First-principles data

Within r2SCAN+rVV10, rhombohedral PbY$_{2}$I$_{2}$ (space group R$\bar{3}$m) is found to have an effective mass of holes in the a–b plane of 0.52 m₀ and a hole effective mass along [001] of 7.4 m₀.
Within r2SCAN+rVV10, monoclinic MnTe (space group P2$_{1}$/m) is found to have an effective hole mass parallel to b of 0.23 m₀, a m$_{h}$* (5° from c) of 3.0 m₀ and a valence-band hole effective mass at an angle of 5° to the reciprocal axis a* of 12 m₀. Experimentally, MnTe (hexagonal, P63/mmc) has a hole mass of 0.25 m_e (in the basal plane).